Computed values

formula  space group  functional  result
intermetallic CuAg2Zn6  #15  DFT (r2SCAN)  mean Bader charge (Cu) -0.16 e; mean Bader charge (Ag) -0.29 e; mean Bader charge (Zn) 0.13 e
MnAu3Ga  Cmcm  DFT (r2SCAN)  mean Bader charge (Mn) 1.03 e; mean Bader charge (Au) -0.56 e; mean Bader charge (Ga) 0.65 e
Ta3Se4 (tantalum selenide)  #176  DFT (r2SCAN)  mean Bader charge (Ta) 1.27 e; mean Bader charge (Se) -0.96 e
Rb3Pa2UAs6  C2/m  r2SCAN+rVV10  mean Bader charge (Rb) 0.75 e; mean Bader charge (Pa) 1.91 e; mean Bader charge (U) 1.75 e; mean Bader charge (As) -1.31 e
CuCo4InSe8  F-43m  DFT (r2SCAN)  mean Bader charge (Cu) 0.45 e; mean Bader charge (Co) 0.63 e; mean Bader charge (In) 1.07 e; mean Bader charge (Se) -0.50 e
Fe2Sn(PO4)3  R-3c  r2SCAN+U  mean Bader charge (Fe) 2.05 e; mean Bader charge (Sn) 2.10 e; mean Bader charge (P) 3.90 e; mean Bader charge (O) -1.49 e
intermetallic La7Co2Zn2  #65  DFT (r2SCAN)  mean Bader charge (La) 0.85 e; mean Bader charge (Co) -1.70 e; mean Bader charge (Zn) -1.27 e
Nb6PdAu  Cmmm  DFT (r2SCAN)  mean Bader charge (Nb) 0.48 e; mean Bader charge (Pd) -1.30 e; mean Bader charge (Au) -1.58 e